Simulation summary

compound, space group, theory, ρ [g/cm³], mean nearest-neighbour (NN) spacing [angstrom], a [angstrom], length of lattice vector b [angstrom], unit-cell edge length c [angstrom], Ge-site bond length averaged over the 12 nearest neighbours [angstrom]
Ni5Ge, Cmmm, r2SCAN, 9.314, 2.467, 3.557, 10.43, 3.517, 2.491